O vacancy with added H near the amorphous Al2O3/amorphous InGa3Zn2O8 interface, z = 0.3 Å into amorphous InGa3Zn2O8, with z = 0 at interface 1 by HSE06 (remark: one site in one model; one charge is only metastable; the glass itself may hold the carrier; the passivant doesn't stay bonded at the defect; includes a wider rearrangement of the stack; its depth differs with its charge; this method missed its lab check) => +3/+1 trap level above the valence band edge of amorphous InGa3Zn2O8 3.01 eV
an O vacancy near the interface of amorphous HfO2 on amorphous InGa3Zn2O8, 2.0 Å into the amorphous HfO2 from interface 1, at a site bonded to 3 Hf + 1 Zn by HISS (remark: one site in one model; one charge is only metastable; includes a wider rearrangement of the stack; a charge may be bound only by the small cell; a lower structure may be missing; the same calculation in HSE06 missed its lab check) => +2/+1 trap level above the valence band edge of amorphous InGa3Zn2O8 5.98 eV